{"compound": "Ni4FeS4", "space_group": "I-42m, #121", "method": "r²SCAN", "mean spins by Hirshfeld partitioning (Fe) [μB]": 2.54}
{"compound": "CaY12Co6", "space_group": "Im-3", "method": "r²SCAN", "mean spins by Hirshfeld partitioning (Co) [μB]": 0.83}
{"compound": "TiNbMnFe", "space_group": "P4mm", "method": "r²SCAN", "mean spins by Hirshfeld partitioning (Fe) [μB]": 1.13}
{"compound": "Nb6FeCo", "space_group": "Pm-3, #200", "method": "r²SCAN", "mean spins by Hirshfeld partitioning (Co) [μB]": 1.33, "mean spins by Hirshfeld partitioning (Fe) [μB]": 2.39}
{"compound": "Mo2CrGa", "space_group": "Ama2, #40", "method": "r²SCAN", "mean spins by Hirshfeld partitioning (Cr) [μB]": 1.79}
{"compound": "Ti2CrIn", "space_group": "P4/mmm", "method": "r²SCAN", "mean spins by Hirshfeld partitioning (Cr) [μB]": 1.03}
{"compound": "Y2Co", "space_group": "C2/m, #12", "method": "r²SCAN", "mean spins by Hirshfeld partitioning (Co) [μB]": 1.15}
{"compound": "NbVSb4", "space_group": "Cm, #8", "method": "r²SCAN", "remark": "The state that began with all its spins parallel has lost its moments, and lies 1.0 meV per spin above this order in r2SCAN, which is far less than parallel spins do in the model. So its spins don't follow the model, and none of these values can be relied on", "mean spins by Hirshfeld partitioning (V) [μB]": 0.66}
{"compound": "CaLaY2Fe", "space_group": "P4/mmm, #123", "method": "r²SCAN", "remark": "With all its spins parallel, the crystal lies 7.8 meV per spin above this order in r2SCAN, which is far more than in the model. So its spins don't follow the model, and none of these values can be relied on", "mean spins by Hirshfeld partitioning (Fe) [μB]": 1.33}
{"compound": "HfZrFeCu", "space_group": "F-43m", "method": "r²SCAN", "mean spins by Hirshfeld partitioning (Fe) [μB]": 1.51}
{"compound": "YMo2Fe2", "space_group": "I4/mmm, #139", "method": "r²SCAN", "remark": "The state that began with all its spins parallel has lost its moments, and lies 16 meV per spin above this order in r2SCAN, which is far less than parallel spins do in the model. So its spins don't follow the model, and none of these values can be relied on", "mean spins by Hirshfeld partitioning (Fe) [μB]": 1.20}
{"compound": "ScNbFe2", "space_group": "Fm-3m", "method": "r²SCAN", "mean spins by Hirshfeld partitioning (Fe) [μB]": 1.65}
{"compound": "Nb12MnAl3", "space_group": "Pmmm, #47", "method": "r²SCAN", "mean spins by Hirshfeld partitioning (Mn) [μB]": 2.94}
{"compound": "Sc12Co6Si", "space_group": "Im-3, #204", "method": "r²SCAN", "mean spins by Hirshfeld partitioning (Co) [μB]": 0.63}
{"compound": "Ti2Mn3Si", "space_group": "P63/mmc", "method": "r²SCAN", "mean spins by Hirshfeld partitioning (Mn) [μB]": 2.28}
{"compound": "VRuPt2", "space_group": "P4/mmm", "method": "r²SCAN", "mean spins by Hirshfeld partitioning (V) [μB]": 1.10}
{"compound": "V2RhPt9", "space_group": "P4/mmm", "method": "r²SCAN", "mean spins by Hirshfeld partitioning (V) [μB]": 1.52}
{"compound": "V2Te9", "space_group": "C2/c", "method": "r²SCAN", "mean spins by Hirshfeld partitioning (V) [μB]": 1.52}
{"compound": "TiVAl", "space_group": "P63/mmc", "method": "r²SCAN", "mean spins by Hirshfeld partitioning (V) [μB]": 1.97}
{"compound": "Y2Co2Zn", "space_group": "C2/c, #15", "method": "r²SCAN", "mean spins by Hirshfeld partitioning (Co) [μB]": 0.97}
{"compound": "Sc3Co2Cu", "space_group": "P4/mmm, #123", "method": "r²SCAN", "mean spins by Hirshfeld partitioning (Co) [μB]": 1.11}
{"compound": "ordered Zr0.75Ti0.25Zn", "space_group": "P4/mmm, #123", "method": "r²SCAN", "remark": "The state that began with all its spins parallel has lost its moments, and lies 1.2 meV per spin above this order in r2SCAN, which is far less than parallel spins do in the model. So its spins don't follow the model, and none of these values can be relied on", "mean spins by Hirshfeld partitioning (Ti) [μB]": 0.44}
{"compound": "Zr2Ta3Fe", "space_group": "R-3m, #166", "method": "r²SCAN", "mean spins by Hirshfeld partitioning (Fe) [μB]": 1.52}
{"compound": "Sc8MnGa2", "space_group": "Immm, #71", "method": "r²SCAN", "mean spins by Hirshfeld partitioning (Mn) [μB]": 3.78}
{"compound": "Sc6MnSn2", "space_group": "P-62m, #189", "method": "r²SCAN", "mean spins by Hirshfeld partitioning (Mn) [μB]": 3.36}
{"compound": "Ti4MnRu3", "space_group": "P4/mmm", "method": "r²SCAN", "mean spins by Hirshfeld partitioning (Mn) [μB]": 2.41}
{"compound": "La4FeZn", "space_group": "C2/c, #15", "method": "r²SCAN", "mean spins by Hirshfeld partitioning (Fe) [μB]": 2.05}
{"compound": "CdMnPtO6", "space_group": "P-31c, #163", "method": "r²SCAN", "mean spins by Hirshfeld partitioning (Mn) [μB]": 2.59}
{"compound": "La2CoAgC", "space_group": "P4/mmm, #123", "method": "r²SCAN", "remark": "The state that began with all its spins parallel has lost its moments, and lies 47 meV per spin above this order in r2SCAN, which is far less than parallel spins do in the model. So its spins don't follow the model, and none of these values can be relied on", "mean spins by Hirshfeld partitioning (Co) [μB]": 1.16}
{"compound": "Ti2FeAu", "space_group": "P4/mmm", "method": "r²SCAN", "mean spins by Hirshfeld partitioning (Fe) [μB]": 1.88}
{"compound": "Ti3Fe2Cu", "space_group": "P4/mmm, #123", "method": "r²SCAN", "mean spins by Hirshfeld partitioning (Fe) [μB]": 1.43}
{"compound": "AgCrOF4", "space_group": "P-1, #2", "method": "r²SCAN", "mean spins by Hirshfeld partitioning (Cr) [μB]": 1.87}